{"compound": "Y2S2Te", "space_group": "Immm", "method": "PET-OMat-S (machine-learned potential)", "highest Gamma-point phonon wavenumber of the calculated cell [cm-1]": 305.5}